Calculated properties

## fluorite-type BaF2(1 1 0) surface, 10.9 Å film
LDA (VWN) results
remark: doubtful: it includes the strain energy of another functional's geometry
surface energy: 0.5 J/m²
measured: BaF2 (Fm-3m): surface energy = 0.28 J/m² (single crystal, solid-vapour)

## Ga6Ir4Y(0 0 1) surface [No. 121], 4.6 Å film
MS0 results
remark: doubtful: it includes the strain energy of another functional's geometry
surface energy: 1.8 J/m²

## As2O8SiSr(1 0 0) surface [No. 12], 7.9 Å film
PBEsol results
surface energy: 1.9 J/m²

## RhZnSn [F-43m], (110) surface, 6.4 Å film
PET-OMAD-S (machine-learned potential) results
surface energy: 1.1 J/m²

## ZnInNO [Pmc21], (010) surface, 17.4 Å film
PET-OMat-S (machine-learned potential) results
surface energy: 1.4 J/m²

## Ag2Pd(0 0 1) surface [No. 62], 4.5 Å film
HISS results
remark: doubtful: it includes the strain energy of another functional's geometry
surface energy: 1.0 J/m²

## Ca4InZn3(1 0 0) surface [No. 139], 7.8 Å film
r2SCAN results
surface energy: 0.8 J/m²

## AlRh2Sc3(1 1 0) surface [No. 123], 6.8 Å film
HISS results
remark: doubtful: it includes the strain energy of another functional's geometry
surface energy: 1.7 J/m²

## Ag2SrZn2(1 0 0) surface [No. 129], 8.9 Å film
PET-OMat-S (machine-learned potential) results
surface energy: 0.6 J/m²

## HfMoSi4 [P4/mmm], (110) surface, 9.1 Å film
WC results
remark: doubtful: it includes the strain energy of another functional's geometry
surface energy: 2.0 J/m²

## BeS4Zn3(1 0 0) surface [No. 121], 5.2 Å film
r2SCAN+rVV10 results
surface energy: 1.6 J/m²

## Cd4S4SeSn(11-20) surface [No. 160], 5.8 Å film
LDA results
remark: doubtful: it includes the strain energy of another functional's geometry
surface energy: 0.9 J/m²

## CdSe3Zn2(11-20) surface [No. 156], 6.1 Å film
PET-OMAD-S (machine-learned potential) results
surface energy: 0.4 J/m²

## LuS2Tl(11-20) surface [No. 166], 5.8 Å film
HSE06 results
surface energy: 0.8 J/m²

## RuCoCu2 [P4/mmm], (110) surface, 3.5 Å film
PBEsol results
surface energy: 2.2 J/m²

## AsNbP2Ta2(1 1 0) surface [No. 38], 9.5 Å film
r2SCAN+D3(BJ)-ATM+SOC results
remark: doubtful: it includes the strain energy of another functional's geometry
surface energy: 3.0 J/m²